Computed values

crystal & space group & method & volumetric mass density [g/cc] & energy above the convex hull of competing phases [meV atom⁻¹] & cohesive energy (E$_{coh}$) [eV/atom] \\
\hline
ClF$_{5}$Sc$_{2}$ & #38 & r2SCAN+rVV10 & 2.42 & 59 & 5.70 \\